formula & functional & remark & result \\
\hline
melt-quenched amorphous Si$_{0.79}$P$_{0.21}$O$_{2.105}$ & r2SCAN+rVV10 & a learned potential made the glass & dens. 2.370 g/cm3; Young's modulus 67.8 GPa; cation coordination number (mean) 4.02; mean nearest-neighbour bond distance 1.606 Å; energy of formation -2.81 eV atom⁻¹ \\
amorphous N50Si40C10 at 3.084 g/cm³ & r2SCAN with HSE06's shift & a learned potential made the glass; this method failed a lab check: refractive index & refractive index at 633 nm 2.145 \\
melt-quenched amorphous B$_{0.58}$Si$_{0.18}$Y$_{0.18}$Zn$_{0.06}$O$_{1.56}$ & r2SCAN with HSE06's shift & a learned potential made the glass & calculated optical gap E$_{opt}$ from Tauc extrapolation 6.53 eV; refractive index at 633 nm 1.631 \\
melt-quenched amorphous HfSiO$_x$N$_y$ (Hf:Si = 86:14, O:N = 50:50) & r²SCAN & a learned potential made the glass & static dielectric constant ε$_0$ 21.8 \\
amorphous Al40.5Si34.5Sr15Ti10 oxide & r²SCAN & a learned potential made the glass & ΔE$_f$ -3.114 eV atom⁻¹ \\
melt-quenched amorphous SiAlO$_x$N$_y$ (Si:Al = 86:14, O:N = 60:40) & r²SCAN & a learned potential made the glass & static dielectric constant ε$_0$ 6.25 \\
amorphous Bi66Pb34 oxide & r2SCAN with HSE06's shift & a learned potential made the glass & calculated optical gap E$_{opt}$ from Tauc extrapolation 2.83 eV; refractive index at 633 nm 2.329 \\
melt-quenched amorphous Ge$_{0.16}$As$_{0.05}$Se$_{0.79}$ & r²SCAN & a learned potential made the glass & static dielectric constant ε$_0$ 8.26 \\
melt-quenched amorphous SiBO$_x$N$_y$ (Si:B = 61:39, O:N = 70:30) & r2SCAN with HSE06's shift & a learned potential made the glass & calculated optical gap E$_{opt}$ from Tauc extrapolation 5.41 eV; refractive index at 633 nm 1.603 \\
melt-quenched amorphous Ga–Si–S (25 at.% Ga, 25 at.% Si and 50 at.% S) & r2SCAN with HSE06's shift & a learned potential made the glass & refractive index at 1550 nm 2.525 \\
a-Fe$_{0.71}$Si$_{0.11}$B$_{0.13}$P$_{0.05}$ & r²SCAN & a learned potential made the glass & dens. 6.908 g/cm3; mean coordination number (MCN) 12.1; mean nearest-neighbour bond distance 2.506 Å; energy of formation -0.0718 eV atom⁻¹ \\
amorphous As27Ge18Si15S40 & r2SCAN+D3 & a learned potential made the glass & calculated band gap E$_g$ excluding band-tail states 1.77 eV \\
melt-quenched amorphous Si$_{0.64}$Ge$_{0.27}$Y$_{0.09}$O$_{1.955}$ & r2SCAN+rVV10 & a learned potential made the glass & dens. 2.962 g/cm3; Young's modulus 63.2 GPa; cation coordination number (mean) 4.14; mean nearest-neighbour bond distance 1.730 Å; energy of formation -2.67 eV atom⁻¹ \\
melt-quenched amorphous Ge$_{0.21}$Si$_{0.39}$Te$_{0.4}$ & r2SCAN with HSE06's shift & a learned potential made the glass; this method failed a lab check: Tauc gap, between like materials & calculated optical gap E$_{opt}$ from Tauc extrapolation 0.710 eV \\
melt-quenched amorphous Sb$_{0.06}$Te$_{0.34}$Se$_{0.6}$ & r2SCAN with HSE06's shift & a learned potential made the glass & refractive index at 1550 nm 4.017 \\
melt-quenched amorphous Si$_{0.535}$Al$_{0.405}$Ti$_{0.06}$O$_{1.797}$ & r²SCAN & a learned potential made the glass & calculated electronic gap counting tail states 2.96 eV \\